First-principles data

Formula	Symmetry	Theory	Remark	E_f [eV atom⁻¹]
GaRuMn2N	P4/mmm, No. 123	PET-OMat-S (machine-learned potential)	-	-0.25
Y4SrTe5	R-3m, No. 166	PET-OMat-S (machine-learned potential)	-	-1.41
MgBaSbH	P4/nmm, No. 129	HSE06	-	-0.84
Ga4Ag3PdBa2	P-4m2, No. 115	MS1	doubtful: it includes the strain energy of another functional's geometry	-0.43